First-principles data

VCr8(100) slab [No. 139], 17.0 Å film by r2SCAN (remark: doubtful: a missing or small moment may come from starting with too little spin, or none) → WF 4.33 eV
Sc4HfN4(10-11) slab [No. 166], 8.2 Å film by HSE06 → WF 3.47 eV